Cd₄SiS₆ (Cc, #9), +3.6% shear strain between [010] and [100] by PBE => mean electron mass 0.19 m_e
Ni3Fe (I4/mmm), -2.4% biaxial strain in the (001) plane by PBEsol => strain normal to the (001) plane 2.751 %
Mg₂Cd₂CaZnS₆ (Cm, #8) by HSE06@PBE => calculated band gap 3.10 eV
Hg₂AsF (R3m, #160) by CHGNet 0.3.0 (machine-learned potential) (remark: doubtful: it relaxed to a cell whose proportions differ from the given one's by over 8%) => volume 26.4 Å³/atom
Bi₄SSe₅, 2D form by PBE (remark: doubtful) => ionization energy 5.89 eV
Li₄AgF₅ (R3̄m, #166), +3% biaxial strain in the (0001) plane, other dimensions held by PBE => calculated smallest direct gap 2.344 eV
SnCdSeTe (Pmm2, #25) by PBE => lowest optical phonon at the zone centre (negative if imaginary) 27.76 cm⁻¹
Ag₆InSn (P4/mmm, #123), +3% biaxial strain in the (001) plane by PET-OMat-S (machine-learned potential) => energy relative to the unstrained cell 2.511 meV/atom, mean in-plane stress, positive in tension 0.748 GPa
Ge3Si3N8 (Imm2), +1.5% uniaxial strain along [100] by PBE0@PBE => calculated smallest direct gap 3.886 eV
Zn₂PBr, 2D form, +0.75% uniaxial strain along a shortest lattice vector by revPBE+SOC (remark: doubtful) => ionization energy 4.11 eV
CuSiSb₂ (P4/mmm, #123), at 4 GPa by PW91+SOC => density of states within about 0.2 eV of the Fermi level 0.506 states/eV per atom
MoTe2, sheet by MACE-MPA-0 (machine-learned potential) => mean in-plane Young's modulus of the sheet 82.38 N/m
BaSrTi₂O₆ (BST 50/50) (Amm2, #38) by PBEsol (remark: doubtful) => hole mass (harmonic mean over directions) 1.148 m_e
YTlO₃ (R32, #155) by HSE06 => calculated band gap 2.38 eV
W3MoO12 (P4mm), at 4 GPa by PBE0@PBE => calculated smallest direct gap 2.618 eV
Ru₂Ni₅Ge₂Si₂ (P3m1, #156) by LAK (remark: doubtful: it includes the strain energy of another functional's geometry) => energy of formation -0.16 eV/atom